Simulation summary

When the (N_O + Si_Hf) complex in monoclinic hafnium dioxide in P2₁/c, no. 14 (charge +2, spin 1/2, on the O site with 3 Hf at a mean 2.08 Å, about C1 symmetry, nucleus: O with 3 Hf at 2.04 to 2.12 Å, 2.61 Å from the atom with the most spin) is calculated with r²SCAN on HSE06 geometries (remark: in a test radical the isotropic part was over 25% off the all-electron value), the isotropic ¹⁷O hyperfine coupling a is -16.8 MHz and the axial ¹⁷O hyperfine coupling b (A∥ = a + 2b) is -4.04 MHz.